formula & space group & system & theory & calculated lowest direct band-gap energy E_dir [eV] \\
\hline
Sn2SSe3 & - & ultrathin sheet & SCAN & 1.153 \\
rhombohedral LiBiPb2O6 (lithium bismuth lead oxide) & R3 & -1.5% biaxial strain in the (0001) plane & PBEsol & 1.152 \\